Calculated properties

[HISS] C on Si's site near the interface of nitrided SiO2 on the polar faces of 4H-SiC, 1.1 Å into the 4H-SiC from interface 2, the C face, (000-1), of 4H-SiC against nitrided SiO2, at a site bonded to 2 C + 2 N (remark: one site in one model; includes a wider rearrangement of the stack; its rebonding leaves an atom further out short of a bond; the same calculation in HSE06 missed its lab check): Hubbard U of the defect level, U_eff, with q = 0 as the middle charge state = 0.00 eV
[HISS] interstitial O near a-SiO2 on a-InGaZnO4, model 2, within the a-InGaZnO4 film, 4.0 Å away from interface no. 2, (2 In, 1 Zn)-coordinated at net charge +2, (2 In, 1 Zn)-coordinated at net charge -2 (remark: one site in one model; the defect moves or rebonds away from this site; the same calculation in HSE06 missed its lab check): Hubbard U of the defect level, U_eff, with q = +1 as the middle charge state = 0.76 eV
[TASK] Ga on Al's site near the interface of amorphous Al2O3 on amorphous InGa3Zn2O8, 0.3 Å into the amorphous Al2O3 from interface 2, at a site bonded to 4 O (remark: one site in one model; involves a charge at which the stack's own anions bond to each other; the same calculation in HSE06 missed its lab check): Hubbard U of the defect level, U_eff, with q = +1 as the middle charge state = -0.14 eV
[r2SCAN] interstitial O near the amorphous Al2O3/β-Ga2O3(-201) interface, 0.7 Å into the β-Ga2O3 from interface 1, bonded to 3 Ga at charge +1, bonded to 3 Ga at charge -2 (remark: one site in one model; the defect moves or rebonds away from this site; its depth differs with its charge; the same calculation in HSE06 missed its lab check): Hubbard U of the defect level, U_eff, with q = 0 as the middle charge state = 2.13 eV
[HSE06+D3(BJ)] H_i near the a-SiO2/1L-MoS2 interface, 0.4 Å from interface 2 on the monolayer MoS2 side, q = +1: bonded to 1 O, q = -1: bonded to 1 S (remark: one site in one model; this method missed its lab check): Hubbard U of the defect level, U_eff, with q = 0 as the middle charge state = -0.18 eV
[HSE06] Ga_Si near the Si3N4/Al0.25Ga0.75N heterointerface on the polar faces, interface 1, a-Si3N4 on the metal face of Al0.25Ga0.75N(0001), 4.0 Å into the Si3N4, site coordinated by 4 N (remark: one site in one model; its rebonding leaves an atom further out short of a bond; involves a charge at which the stack's own anions bond to each other; this method missed its lab check): Hubbard U of the defect level, U_eff, with q = 0 as the middle charge state = -0.01 eV
[TASK] interstitial O near the interface of Al2O3 on GaN(0001), 3.8 Å into the amorphous Al2O3 from interface 1, the Ga face, (0001), of GaN against Al2O3, bonded to 2 Al + 1 Ga at charge 0, bonded to 2 Al + 1 Ga at charge -2 (remark: one site in one model; includes a wider rearrangement of the stack; the defect moves or rebonds away from this site; the same calculation in HSE06 missed its lab check): Hubbard U of the defect level, U_eff, with q = -1 as the middle charge state = -0.58 eV
[HISS] near-interface oxygen vacancy in the a-Al2O3/ZnO(11-20) stack, 2.3 Å into the ZnO from interface 1, site bonded to 4 Zn (remark: one site in one model; the same calculation in HSE06 missed its lab check): Hubbard U of the defect level, U_eff, with q = +1 as the middle charge state = -0.49 eV
[HISS] O2 as a molecular interstitial in an amorphous oxide with cation composition Ga:Zn = 1:2, void-adjacent site, where it sits as a triplet O2 molecule at charge 0, O–Zn bonds of 2.46 and 2.36 Å (remark: a learned potential made the glass; not checked against measurements, and a related check on crystals missed; one site in one model): effective U parameter (correlation energy) = 0.56 eV
[HSE06] N vacancy near the interface of SiO2 on Si3N4 (model 2), interface 2, depth 2.2 Å into a-Si3N4, 3 silicon neighbors (remark: one site in one model; not converged with the cell's size; this method missed its lab check): Hubbard U of the defect level, U_eff, with q = +2 as the middle charge state = -2.11 eV, Hubbard U of the defect level, U_eff, with q = +1 as the middle charge state = 2.73 eV
[HISS] Mo on Al's site near the interface of amorphous Al2O3 on amorphous InGaZnO4, 0.6 Å into the amorphous Al2O3 from interface 2, at a site bonded to 4 O (remark: one site in one model; includes a wider rearrangement of the stack; not converged with the cell's size; an unsure charge correction; the same calculation in HSE06 missed its lab check): Hubbard U of the defect level, U_eff, with q = +2 as the middle charge state = 0.51 eV
[HSE06] As vacancy near the interface of Al2O3 on As-terminated In0.5Ga0.5As(001), distance into In0.5Ga0.5As from interface 1 of 9.7 Å, interface 1 being the upper (001) face of In0.5Ga0.5As with As termination, against Al2O3, neighbours 2 Ga + 2 In (remark: one site in one model; this method missed its lab check): Hubbard U of the defect level, U_eff, with q = +2 as the middle charge state = -0.60 eV, Hubbard U of the defect level, U_eff, with q = +1 as the middle charge state = 1.33 eV
[HSE06] N replacing O near the interface of an amorphous HfO2 layer on amorphous InGaZn4O7, interface 2, depth 0.7 Å into a-HfO2, 3 hafnium neighbors (remark: one site in one model; includes a wider rearrangement of the stack; not converged with the cell's size; its depth differs with its charge; this method missed its lab check): Hubbard U of the defect level, U_eff, with q = +2 as the middle charge state = -0.14 eV
[TASK] H interstitial near the GeO2–Ge(111) interface, 2.9 Å into Ge from interface 1, 1 Ge bonds at q = +1, 1 Ge bonds at q = -1 (remark: one site in one model; its depth differs with its charge; the same calculation in HSE06 missed its lab check): Hubbard U of the defect level, U_eff, with q = 0 as the middle charge state = 0.49 eV
[r2SCAN] Si replacing Al near the interface of an amorphous Al2O3 layer on amorphous SiO2, interface 2, depth 1.7 Å into a-Al2O3, 4 oxygen neighbors (remark: one site in one model; includes a wider rearrangement of the stack; not converged with the cell's size; an unsure charge correction; the same calculation in HSE06 missed its lab check): Hubbard U of the defect level, U_eff, with q = 0 as the middle charge state = -1.41 eV
[TASK] an O vacancy near the interface of amorphous SiO2 on β-Ga2O3(010), 0.9 Å into the β-Ga2O3 from interface 1, at a site bonded to 3 Ga (remark: one site in one model; the same calculation in HSE06 missed its lab check): Hubbard U of the defect level, U_eff, with q = +1 as the middle charge state = -0.32 eV
[r2SCAN] interstitial H near the a-ZrO2/a-Al2O3 interface, 0.3 Å from interface 2 in a-Al2O3, bonded to 1 O for q = +1 and to 2 Zr for q = -1 (remark: one site in one model; the H stays a proton, with its electrons on the stack's own atoms; its depth differs with its charge; the same calculation in HSE06 missed its lab check): Hubbard U of the defect level, U_eff, with q = 0 as the middle charge state = -3.40 eV
[TASK] Si on Hf's site near the interface of monoclinic HfO2(001) on amorphous SiO2, interface 1 + 1.3 Å into m-HfO2, 7 oxygen neighbours (remark: one site in one model; involves a charge at which the stack's own anions bond to each other; the same calculation in HSE06 missed its lab check): Hubbard U of the defect level, U_eff, with q = +1 as the middle charge state = -0.14 eV
[HISS] interstitial Si near the interface of HfO2/SiO2 on Si(001), 1.3 Å into the amorphous HfO2 from interface 2, the first interface of SiO2 with HfO2, bonded to 1 Hf + 3 O at charge +2, bonded to 3 O + 1 Si at charge 0 (remark: one site in one model; includes a wider rearrangement of the stack; its depth differs with its charge; the same calculation in HSE06 missed its lab check): Hubbard U of the defect level, U_eff, with q = +1 as the middle charge state = 0.31 eV
[HSE06] interstitial C near the interface of Al2O3 on 4H-SiC(0001), 1.1 Å into the amorphous Al2O3 from interface 1, the Si face, (0001), of 4H-SiC against Al2O3, bonded to 1 Al + 2 O at charge +2, bonded to 3 Al + 1 O at charge -2 (remark: one site in one model; includes a wider rearrangement of the stack; the defect moves or rebonds away from this site; not converged with the cell's size; its depth differs with its charge; this method missed its lab check): Hubbard U of the defect level, U_eff, with q = -1 as the middle charge state = -0.88 eV
[r2SCAN] interstitial H near the a-Y2O3/a-SiO2 interface, 1.3 Å from interface 1 in a-SiO2, bonded to 1 O for q = +1 and to 1 Si for q = -1 (remark: one site in one model; includes a wider rearrangement of the stack; not converged with the cell's size; the same calculation in HSE06 missed its lab check): Hubbard U of the defect level, U_eff, with q = 0 as the middle charge state = -4.56 eV
[TASK] H interstitial near the Si2N2O–Si(001) interface, 1.3 Å into Si from interface 2, 2 Si bonds at q = +1, 1 Si bonds at q = -1 (remark: one site in one model; the same calculation in HSE06 missed its lab check): Hubbard U of the defect level, U_eff, with q = 0 as the middle charge state = -0.54 eV
[HISS] vacant Ge site near the boundary between HfO2 and a Ge(001) substrate, Ge side of interface 1 (upper Ge(001) face adjoining HfO2), depth 7.5 Å, site with 4 Ge neighbors (remark: one site in one model; includes a wider rearrangement of the stack; a nearby site is lower; a lower state of another sort isn't counted; not converged with the cell's size; the same calculation in HSE06 missed its lab check): Hubbard U of the defect level, U_eff, with q = 0 as the middle charge state = 0.46 eV
[TASK] H interstitial near the interface between HfO2/SiO2 and Si0.5Ge0.5(001) strained to Si, 0.6 Å into the amorphous SiO2 from interface 1, the upper (001) face of Si0.5Ge0.5 against SiO2, bonded to 1 Ge + 1 Si at charge +1, bonded to 1 Si at charge -1 (remark: one site in one model; its rebonding leaves an atom further out short of a bond; its depth differs with its charge; the same calculation in HSE06 missed its lab check): Hubbard U of the defect level, U_eff, with q = 0 as the middle charge state = -0.02 eV
[HSE06] substitutional P on an In site near the Al2O3/InP(001) interface with In-terminated InP, 0.9 Å from interface 1 toward the InP bulk, top cation-terminated (001) InP/Al2O3 boundary, bonds to 2 O + 2 P (remark: one site in one model; includes a wider rearrangement of the stack; a charge may be bound only by the small cell; this method missed its lab check): Hubbard U of the defect level, U_eff, with q = +1 as the middle charge state = -0.62 eV
[HISS] H interstitial near the interface between HfO2 and Ga-terminated GaAs(001), 2.5 Å into the GaAs from interface 2, the lower cation-terminated (001) face of GaAs against HfO2, bonded to 1 As at charge +1, bonded to 1 Ga at charge -1 (remark: one site in one model; the same calculation in HSE06 missed its lab check): Hubbard U of the defect level, U_eff, with q = 0 as the middle charge state = -0.91 eV
[HSE06] In vacancy near the interface of HfO2 on In-terminated InAs(001), 3.5 Å into the InAs from interface 2, the lower cation-terminated (001) face of InAs against HfO2, at a site bonded to 4 As (remark: one site in one model; a nearby site is lower; a lower state of another sort isn't counted; not converged with the cell's size; this method missed its lab check): Hubbard U of the defect level, U_eff, with q = -2 as the middle charge state = -0.46 eV